DFT results

## Ti5GeSb2 (101) [#140], 6.9 Å thick film
HSE06 results
WF: 3.83 eV

## La6As2SbP3 [#12]
r2SCAN results
mean interatomic distance between phosphorus and its 6 nearest neighbouring atoms: 3.056 angstrom

## Li2MoOF5 [Cm], neutral F vacancy (site 2 of 3), 27-atom cell
CAM-B3LYP results
remark: doubtful
calculated largest energy gap near the Fermi level: 5.310 eV

## HgKC2N2I [Cmcm], Rb on the K site, 1 in 6
r2SCAN results
a-axis length: 4.473 angstrom
unit-cell edge length b: 16.28 angstrom
unit-cell edge length c: 9.670 angstrom
mean dopant–neighbour distance over the 4 closest atoms: 3.080 angstrom
change in cell volume per atom: 0.848 %

## BaSrGa4O8 [Imm2], Pb substituting for Ga, 1 in 8
r²SCAN0 results
calculated energy separation between the highest filled and lowest empty states: 2.380 eV
net magnetic moment of the simulation cell (spin only): 1 μ_B
largest local magnetic moment (spin contribution): 0.234 μ_B

## Cd5S3Se2 [#5], point defect Se(S)^{0} (site 2 of 2), 30-atom supercell, elemental reference states
r²SCAN+D3(BJ) results
formation energy: 0.25 eV

## MgLaPd2Ge2 [#164]
PBEsol results
D(E) averaged from about 0.2 eV below to about 0.2 eV above E_F: 0.542 states/eV per atom
polycrystalline shear modulus in the Voigt-Reuss-Hill approximation: 42.78 GPa
Young's modulus E in the Hill approximation: 112.6 GPa
elastic constant C11: 186.6 GPa
elastic constant C12: 82.74 GPa
elastic constant C13: 63.90 GPa

## Mn6N [#12], point defect N(i)^{0}, Mn-rich environment, 28 atoms per supercell
SOGGA results
remark: doubtful: it includes the strain energy of another functional's geometry
formation energy: 0.47 eV

## MgMnRhPt, (110) film, about 9 Å thick, with Zn for the outermost Mg
HISS results
magnetic moment per atom: 1.28 μ_B/atom

## Ca4Bi3SbSe8F4 [#107]
SevenNet-l3i5+D3(BJ) (machine-learned potential) results
polycrystalline transverse sound velocity: 1.801 km s⁻¹
θ_D^el: 211.8 K

## Ag2ClBr (100) [#42], 11.2 Å thick film
r2SCAN results
IP: 6.41 eV

## Pb2CGe [R3m]
PBEsol results
ΔE_f: 1.03 eV per atom